{"formula": "low-density amorphous InGaZnO₄ (4.75 g/cm³)", "case": "In atom (bonded to 5 O at 2.05 to 2.29 Å), pristine structure from quench run 4", "xc": "r2SCAN with semicore states", "remark": "such values missed their lab check, which had only other elements; a learned potential made the glass", "¹¹⁵In C_Q [MHz]": 384}